Simulation summary

With PBEsol on r2SCAN geometries, we obtain for Mg migration by the interstitial mechanism in ZrB2 [P6/mmm] (remark: not checked against measurements; may not be converged with the cell's size) a transition-state solution energy of Mg, highest saddle, vs. elemental bulk Mg of 12.52 eV.
With RPBE on r2SCAN geometries, we obtain for migration of the Si interstitial in tungsten [Pm-3n, No. 223] (remark: not checked against measurements) a transition-state solution energy of Si, highest saddle, vs. elemental bulk Si of 5.20 eV.